DFT-PBEsol predicts that LaY₅Sn₃N₂ (lanthanum yttrium tin nitride) [Imm2] has a formation energy of -1.11 eV per atom.
hybrid DFT (HSE06) gives zincblende cadmium(II) selenide [F-43m] a hole mass (harmonic mean over directions) of 0.256 m_e. In experiments on CdSe (P63mc), the hole mass is 0.6 m_e.
DFT (r2SCAN) gives a (10-10)-oriented surface of TiCrAs (titanium chromium arsenide) [P-62m] (11.4 Å thick) (remark: doubtful) a surface energy of 1.59 J/m².
r2SCAN+rVV10 gives the Sr-Pd-Al compound SrPd₂Al [R-3m] a volume of 21.8 Å³ per atom.
DFT (r2SCAN) predicts that a neutral strontium monovacancy in Sr-Ca-Pt compound SrCa₃Pt [Pm-3m] (supercell of 40 atoms) has a density of states within about 0.4 eV of the Fermi level of 0.661 states/eV per atom.
DFT (r2SCAN) gives a (010)-oriented surface of ordered Sc₀.₂₅In₀.₂₅Ga₀.₅N [C2/m] (4.7 Å thick) a mean distance to the nearest neighbour of 2.074 Å, a distance between the film's outermost nuclei of 3.478 Å and a shortest distance between two atoms of 1.999 Å.
vdW-DF2 gives a (001)-oriented surface of chromous bromide [P4₂/mnm] (3.7 Å thick) (remark: doubtful: it includes the strain energy of another functional's geometry) a surface energy of 0.23 J/m².
hybrid DFT (HSE06) gives a molybdenum-for-niobium substitution in Nb-Pd compound Nb₂Pd [Fmmm] (1 of 18 replaced) a substitution energy of 0.19 eV.
DFT (r2SCAN) predicts that a (100)-oriented surface of La₄Sn₂O (lanthanum tin oxide) [I4/mmm] (12.1 Å thick) has a density of states within about 0.2 eV of the Fermi level of 1.078 states/eV per atom.
hybrid DFT (HSE06) predicts that a (111)-oriented surface of Mg₆NSi₂ [Fm-3m] (14.6 Å thick) has a work function of 3.95 eV.
DFT (r2SCAN) gives LaY3Si4 [Amm2] a density of states within about 0.4 eV of the Fermi level of 0.551 states/eV per atom, a shear modulus (Hill average) of 59.84 GPa, a Young's modulus (Hill average) of 144.5 GPa, an energy of mixing from LaSi and YSi in the Cmcm structure of 33.48 meV/atom, a Poisson's ratio (Hill average) of 0.207 and a longitudinal speed of sound in a polycrystal of 5.862 km/s.
DFT (r2SCAN) gives CaZn₂Si₂ (calcium zinc silicide) [I4/mmm] a density of states within about 0.4 eV of the Fermi level of 0.193 states/eV per atom.